Crystal, Space group, Case, Method, Remark, Ionization energy [eV]
Na2CrF4 (010) surface, P2_1/c, 18.7 Å film, r2SCAN, -, 2.76
CdInPS (11-20) surface, R3m, 8.3 Å film, PBEsol, -, 5.62
MgZn2Se3 (100) surface, I-4m2, 10.1 Å film, vdW-DF3-opt1, -, 5.95
Bi2Sb4S3Te6, Cm, "sheet, 1 layer", r²SCAN+D3(BJ), doubtful, 5.25